First-principles data

With PBEsol ΔSCF on r2SCAN+rVV10 geometries, we obtain for a surface Ti atom (bonded to 8 Si, and to Cl and Sn of the adsorbate; level with the adsorbate-free surface's top heavy atom; one of 2 alike) beside reacted SnCl4 (split into Cl2Sn (on Si and Ti) and 2 × Cl (on Ti)) on bare C54-TiSi2(001) (coverage 0.64 per nm²) (remark: its lab check passed, but had no case like this; the thin slab distorts; the surface is metastable, as it has a lower form; its calibration, in a metal, may not carry over; other products may be lower) a Ti 2p3/2 binding energy (referenced to the Fermi level, calibrated to one measured line) of 454.10 eV.
With LAK on r2SCAN geometries, we obtain for an O atom (bonded to 2 Ga and 1 Zn at 1.83 to 1.91 Å) in amorphous Ga-Zn oxide (Ga:Zn = 1:1) (defect-free, quenched sample 7) (remark: such values missed their lab check; a learned potential made the glass) a nuclear quadrupole coupling constant C_Q of ¹⁷O of 5.47 MHz.
With hybrid DFT (HSE06), we obtain for Co on Mg's site in MgO (Fm-3m) (charge +2, spin 1/2, about D3d symmetry, nucleus: O with 6 Mg at 2.09 to 2.12 Å, 3.62 Å from the atom with the most spin, mean of 6 alike) a ¹⁷O hyperfine coupling (Axx + Ayy + Azz)/3 of -0.28 MHz, an electron–nuclear dipolar coupling constant T for ¹⁷O (A∥ = A_iso + 2T) of -0.28 MHz, a nuclear quadrupole coupling constant of ¹⁷O of -0.02 MHz, an atomic spin population (Voronoi partitioning) of 0.001 electrons and a PAW-sphere p spin population of the atom of 0.001 electrons.
With PBEsol on HSE06 geometries, we obtain for an interstitial H atom complexed with an Y-on-Hf substitution in zircon-type hafnium silicate (charge -1, spin 1/2, about C1 symmetry, nucleus: Hf with 8 O at 2.09 to 2.33 Å, 4.07 Å from the atom with the most spin) (remark: this charge is never the stable one; the isotropic part lacks core polarization) an isotropic hyperfine coupling constant of ¹⁷⁷Hf of 22.2 MHz and a ¹⁷⁷Hf dipolar HFC A_dip (A∥ = A_iso + 2A_dip) of 1.77 MHz.